Simulation summary

Co3Pt3Cu (Cm, No. 8), +6.75% shear deformation between [001] and [010] by HSEsol (remark: doubtful: the run may have ended in a false, metastable or unconverged electronic or spin state) -> density of states within about 0.2 eV of the Fermi level 0.270 states/eV per atom, spin polarisation near the Fermi level -11.03 %, largest spin moment on one atom 2.255 μB
Ta2Cr (I4/mmm, No. 139), uniaxial [110] strain of +1% by SCAN -> density of states within about 0.2 eV of the Fermi level 1.035 states/eV per atom, mean Fermi velocity 3.998 10⁵ m/s, energy relative to the unstrained cell -0.089 meV/atom, uniaxial stress, positive in tension 0.378 GPa
NbCoAl5 (P4/mmm, No. 123) by BEEF-vdW -> density of states within about 0.2 eV of the Fermi level 0.502 states/eV per atom
MnFe3S4 (P-42m), on the lattice of MnFe3Se4 by rev-vdW-DF2+SOC -> density of states within about 0.2 eV of the Fermi level 0.887 states/eV per atom, largest spin moment on one atom 2.051 μB, largest orbital moment on one atom, in size 0.071 μB
ZrVS2 (Pmma, No. 51), lattice fixed to that of ZrTiS2 by GGA-PBEsol -> density of states within about 0.2 eV of the Fermi level 0.786 states/eV per atom, spin polarisation near the Fermi level 21.95 %, largest spin moment on one atom 0.507 μB
CoPt2Cu3 (Pmmm, No. 47) by HSE12s -> density of states within about 0.2 eV of the Fermi level 0.234 states/eV per atom, spin polarisation near the Fermi level -10.68 %, largest spin moment on one atom 2.642 μB
W5RuNi2 (P-4m2) by r²SCAN+rVV10 -> density of states within about 0.2 eV of the Fermi level 0.778 states/eV per atom
Rh2In2Sn (P-3m1) by GGA-PBEsol -> density of states within about 0.2 eV of the Fermi level 0.434 states/eV per atom, shear modulus (Hill average) 54.69 GPa, Young's modulus (Hill average) 144.8 GPa, elastic constant C11 208.1 GPa, elastic constant C12 104.9 GPa, elastic constant C13 96.14 GPa
LaMo2Si2C (P4/mmm, No. 123) by HSE -> density of states within about 0.2 eV of the Fermi level 0.295 states/eV per atom
TiNbC2 (P4/mmm, No. 123) by LDA -> density of states within about 0.2 eV of the Fermi level 0.315 states/eV per atom, mean Fermi velocity 6.457 10⁵ m/s
NpAu2Si2 (I4/mmm, No. 139) by HSE -> density of states within about 0.2 eV of the Fermi level 0.176 states/eV per atom, spin polarisation near the Fermi level 0.55 %, largest spin moment on one atom 3.785 μB
CsCl-type ScAs (Pm-3m) by r²SCAN -> density of states within about 0.2 eV of the Fermi level 0.597 states/eV per atom